At the PBEsol level, TiO2 (rutile) ((100) film at 0% biaxial strain, space group I212121, the ideal rutile cell's axes, single domain at 0 K and fixed strain) (remark: the same calculation in r2SCAN+rVV10 missed its lab check; its symmetry isn't settled; undoped rutile TiO2 comes out much too soft) shows an out-of-plane ε_r between E = −1 and +1 MV/cm of 264, a P_ind normal to the film (E = 1 MV/cm) of 23.28 μC/cm2 and an energy-storage density W at 1 MV/cm normal to the film of 9.42 J/cm³.

According to r2SCAN+rVV10 with PBEsol's Born charges and ε∞, (Ga, P) co-doped rutile TiO2 with 1 Ga and 1 P on Ti sites in 8 formula units (most stable configuration found, fully relaxed cell, monoclinic Cm, parent rutile axes with a ≤ b, monodomain, constant strain, T = 0 K) (remark: this method missed its lab check; functionals give different space groups; the cell is polar, so this may be a frozen ferroelectric's response; undoped rutile TiO2 comes out much too soft) has a relative permittivity ε_r in the b direction from the D–E chord between ±1 MV/cm of 85.5, a field-induced polarization at 1 MV/cm along the b axis, for the stiffer field polarity of 7.47 μC/cm2, an energy stored per unit volume in a 1 MV/cm field along the stiffer of the ±b directions of 3.51 J/cm³, an induced polarisation along the b axis at 1 MV/cm (softer polarity) of 7.49 μC/cm2 and an energy storage density at 1 MV/cm along b, in the softer direction of 3.49 J/cm³.

At the LDA level, Ba-doped Sr2TiO4 (Ruddlesden-Popper phase, 1 Sr replaced per 4 formula units) (stress-free, space group P4mm, the ideal Ruddlesden-Popper cell's axes a ≤ b, single domain at 0 K and fixed strain) (remark: the same calculation in r2SCAN+rVV10 missed its lab check) shows a relative permittivity ε_r in the b direction from the D–E chord between ±1 MV/cm of 76.3, a b-axis polarization induced by an electric field of 1 MV/cm of 6.67 μC/cm2 and a b-axis energy storage density (ESD) at 1 MV/cm of 3.23 J/cm³.

According to LDA, TiO2 in the rutile structure with Ge occupying 1 of the Ti sites in 16 formula units (stress-free, space group Fmmm, the ideal rutile cell's axes a ≤ b, single domain at 0 K and fixed strain) (remark: the same calculation in r2SCAN+rVV10 missed its lab check; undoped rutile TiO2 comes out much too soft) has a differential permittivity along c averaged over fields from −1 to +1 MV/cm of 201, a polarization change ΔP along c under an applied field of 1 MV/cm of 17.68 μC/cm2 and an energy storage density at 1 MV/cm along c of 8.21 J/cm³.

At the r2SCAN+rVV10 with PBEsol's Born charges and ε∞ level, anatase TiO2 with 1 Al for Ti and 1 Sb for Ti in 16 formula units (lowest arrangement found, stress-free, space group Pmm2, the ideal anatase cell's axes a ≤ b, single domain at 0 K and fixed strain) (remark: this method missed its lab check) shows a relative permittivity ε_r in the b direction from the D–E chord between ±1 MV/cm of 46.8, a b-axis polarization induced by an electric field of 1 MV/cm of 4.06 μC/cm2 and a b-axis energy storage density (ESD) at 1 MV/cm of 2.03 J/cm³.

According to LDA, TiO2 in the rutile structure with Hf occupying 5 of the Ti sites in 8 formula units (one quasi-random cell, stress-free, space group Imm2, the ideal rutile cell's axes a ≤ b, single domain at 0 K and fixed strain) (remark: the same calculation in r2SCAN+rVV10 missed its lab check; the cell is polar, so this may be a frozen ferroelectric's response; undoped rutile TiO2 comes out much too soft) has a differential permittivity along c averaged over fields from −1 to +1 MV/cm of 48.9, a polarization change ΔP along c under an applied field of 1 MV/cm of 4.24 μC/cm2 and an energy storage density at 1 MV/cm along c of 2.12 J/cm³.

At the r2SCAN+rVV10 with PBEsol's Born charges and ε∞ level, rutile TiO2 with 2 Ti replaced by Al and 1 oxygen vacancy in a supercell of 8 formula units (P1 configuration, lowest in energy of those found, (100) film with biaxial strain η = +1%, ideal rutile setting, single domain at T = 0 K and constant strain) (remark: this method missed its lab check; undoped rutile TiO2 comes out much too soft) shows an out-of-plane ε_r between E = −1 and +1 MV/cm of 28.6, a P_ind normal to the film (E = 1 MV/cm, stiffer sense) of 2.40 μC/cm2 and a stored energy density at an out-of-plane field of 1 MV/cm in the stiffer direction of 1.18 J/cm³.

According to LDA, Sr-site-substituted SrTiO3 in the perovskite structure (4 Ba per 8 f.u.) (one quasi-random cell, (001) film clamped to the lattice of SrRuO3, space group P42mc, pseudocubic axes a ≤ b, single domain at 0 K and fixed strain) (remark: the same calculation in r2SCAN+rVV10 missed its lab check; for one orientation of the dopants; the cell is polar, so this may be a frozen ferroelectric's response; omits the quantum motion that keeps real SrTiO3 non-polar) has an out-of-plane ε_r between E = −1 and +1 MV/cm of 61.7, a P_ind normal to the film (E = 1 MV/cm, stiffer sense) of 4.22 μC/cm2 and a stored energy density at an out-of-plane field of 1 MV/cm in the stiffer direction of 1.98 J/cm³.

According to r2SCAN+rVV10 with PBEsol's Born charges and ε∞, rutile TiO2 with 2 Ti replaced by La and 1 oxygen vacancy in a supercell of 8 formula units (pseudomorphic (101) film on MoO2, lowest-energy arrangement identified, space group P1, parent rutile axes, single-domain constant-strain response at 0 K) (remark: this method missed its lab check; the rutile cell is probably only metastable; the rutile cell is partly reconstructed; for one orientation of the dopants; undoped rutile TiO2 comes out much too soft) has an out-of-plane ε_r between E = −1 and +1 MV/cm of 30.6, a P_ind normal to the film (E = 1 MV/cm) of 2.62 μC/cm2 and an energy-storage density W at 1 MV/cm normal to the film of 1.31 J/cm³.

According to r2SCAN+rVV10 with PBEsol's Born charges and ε∞, TiO2 in the rutile structure with Sn occupying 5 of the Ti sites in 8 formula units (one quasi-random cell, stress-free, space group Imm2, the ideal rutile cell's axes a ≤ b, single domain at 0 K and fixed strain) (remark: this method missed its lab check; seems to include a switch that may be irreversible; the cell is polar, so this may be a frozen ferroelectric's response; undoped rutile TiO2 comes out much too soft) has a relative permittivity ε_r in the b direction from the D–E chord between ±1 MV/cm of 99.2, a field-induced polarization at 1 MV/cm along the b axis, for the stiffer field polarity of 2.60 μC/cm2, an energy stored per unit volume in a 1 MV/cm field along the stiffer of the ±b directions of 1.26 J/cm³, an induced polarisation along the b axis at 1 MV/cm (softer polarity) of 14.79 μC/cm2 and an energy storage density at 1 MV/cm along b, in the softer direction of 1.26 J/cm³.

According to r2SCAN+rVV10 with PBEsol's Born charges and ε∞, perovskite SrSnO3 (stress-free, space group Pnma, pseudocubic axes a ≤ b ≤ c, single domain at 0 K and fixed strain) (remark: not checked against measurements) has an ε_r along a between E = −1 and +1 MV/cm of 16.3, a field-induced polarization along a at 1 MV/cm of 1.36 μC/cm2 and an a-axis stored energy density U at 1 MV/cm of 0.68 J/cm³.

According to r2SCAN+rVV10 with PBEsol's Born charges and ε∞, TiO2 (rutile) ((001) film clamped to the lattice of IrO2, space group P42/mnm, the ideal rutile cell's axes a ≤ b, single domain at 0 K and fixed strain) (remark: this method missed its lab check; undoped rutile TiO2 comes out much too soft) has an out-of-plane ε_r between E = −1 and +1 MV/cm of 227, a P_ind normal to the film (E = 1 MV/cm) of 20.00 μC/cm2 and an energy-storage density W at 1 MV/cm normal to the film of 9.57 J/cm³.

According to LDA, anatase TiO2 co-doped with 2 La substituting for Ti and 2 interstitial H per 8 formula units (lowest in energy of the arrangements tried, relaxed to σ_ij = 0, P-1 space group, ideal anatase frame with a ≤ b, one domain, fixed-strain response at 0 K) (remark: the same calculation in r2SCAN+rVV10 missed its lab check; the anatase cell is partly reconstructed) has a relative permittivity ε_r in the b direction from the D–E chord between ±1 MV/cm of 25.4, a b-axis polarization induced by an electric field of 1 MV/cm of 2.16 μC/cm2 and a b-axis energy storage density (ESD) at 1 MV/cm of 1.08 J/cm³.

At the r2SCAN+rVV10 with PBEsol's Born charges and ε∞ level, rutile TiO2 with 1 Ga for Ti and 1 interstitial H in 16 formula units (lowest arrangement found, stress-free, space group P1, the ideal rutile cell's axes a ≤ b, single domain at 0 K and fixed strain) (remark: this method missed its lab check; the rutile cell can't hold a distortion that may lower it; the cell is polar, so this may be a frozen ferroelectric's response; undoped rutile TiO2 comes out much too soft) shows a differential permittivity along c averaged over fields from −1 to +1 MV/cm of 221, a polarization change ΔP from 0 to 1 MV/cm along the stiffer of the ±c directions of 19.32 μC/cm2, a charged energy density at 1 MV/cm along c, in the less polarisable sense of 8.65 J/cm³, a polarization change ΔP from 0 to 1 MV/cm along the softer of the ±c directions of 19.71 μC/cm2 and a U_stored (E = 1 MV/cm, E ∥ c, softer polarity) of 8.93 J/cm³.

At the LDA level, Be-doped rock-salt MgO (3 Be replacing Mg in 16 formula units) (energetically preferred among the configurations studied, no residual stress, space group No. 8 (Cm), a ≤ b ≤ c (pseudocubic), monodomain at 0 K with strain held fixed) (remark: not checked against measurements; r2SCAN+rVV10 misses the rise in permittivity seen in real (Be,Mg)O films) shows an ε_r along a between E = −1 and +1 MV/cm of 9.18, a field-induced polarization along a at 1 MV/cm of 0.72 μC/cm2 and an a-axis stored energy density U at 1 MV/cm of 0.36 J/cm³.

According to r2SCAN+rVV10 with PBEsol's Born charges and ε∞, TiO2 (rutile) (fully strained (101) epi film on RhO2, SG P21/c, ideal rutile axes, single domain, 0 K, const. strain) (remark: this method missed its lab check; undoped rutile TiO2 comes out much too soft) has an out-of-plane ε_r between E = −1 and +1 MV/cm of 248, a P_ind normal to the film (E = 1 MV/cm) of 21.91 μC/cm2 and an energy-storage density W at 1 MV/cm normal to the film of 9.77 J/cm³.